DFT results

| crystal | space group | system | functional | remark | energy of formation [eV] |
|---|---|---|---|---|---|
| BaPbHf2O6 | Amm2 | neutral interstitial Ba, vs. pure elements, 30 atoms/cell | DFT-LDA | doubtful: it includes the strain energy of another functional's geometry | 0.60 |
| Ca3N | P63/mcm | neutral N vacancy, 24-atom cell, Ca-rich | SOGGA | doubtful: it includes the strain energy of another functional's geometry | 0.16 |